Formula & Case & Theory & Result \\
\hline
zinc-blende indium phosphide & Se_P-Be_In, charge 0, C3v symmetry, local vibrational mode: the highest of 4, 2-fold degenerate & r2SCAN & share of the mode's kinetic energy (on the defect's Be) 0.82; share of the mode's kinetic energy (on a P 2.23 Å from the defect's Be, the highest in share of 3 such) 0.06; share of the mode's kinetic energy (on a P 2.23 Å from the defect's Be, the 2nd highest in share of 3 such) 0.06; share of the mode's kinetic energy (on a P 2.23 Å from the defect's Be, the 3rd highest in share of 3 such) 0.06 \\
alpha-gallium nitride & Mn_Ga-B_Ga, charge +1, C1 symmetry, local vibrational mode: the 7th highest of 10, mostly of atoms other than the defect's B, in a phonon gap & r2SCAN & share of the mode's kinetic energy (on a nearby N, the highest in share of 3 such) 0.31; share of the mode's kinetic energy (on an N 1.67 Å from the defect's B, the higher in share of 2 such) 0.08; share of the mode's kinetic energy (on an N 1.65 Å from the defect's B, the higher in share of 2 such) 0.08; share of the mode's kinetic energy (on an N 1.65 Å from the defect's B, the lower in share of 2 such) 0.07; share of the mode's kinetic energy (on a nearby N, the 2nd highest in share of 3 such) 0.06; share of the mode's kinetic energy (on an N 1.67 Å from the defect's B, the lower in share of 2 such) 0.05 \\
4H-silicon carbide & P_C-Mg_Si, 4H polytype, charge -1, C3v symmetry, local vibrational mode: the 3rd highest of 5, mostly of atoms other than the defect's Mg, 2-fold degenerate, in a phonon gap & r2SCAN & share of the mode's kinetic energy (on a nearby Si, the lower in share of 2 such) 0.03 \\